| Formula | Functional | Remark | Result |
|---|---|---|---|
| amorphous Al2O3-doped SiO2 (2.6 mol% Al2O3) | r²SCAN | a learned potential made the glass | computed bandgap with tail states 5.33 eV |
| amorphous Sc2O3/Ta2O5-doped Al2O3 (11 mol% Sc2O3 and 5 mol% Ta2O5) | r2SCAN+rVV10 | a learned potential made the glass | mass density ρm 3.681 g/cm^3; tensile modulus 151 GPa; avg. CN of cations 4.87; avg. bond length 1.865 Å; energy of formation ΔEf -3.27 eV per atom |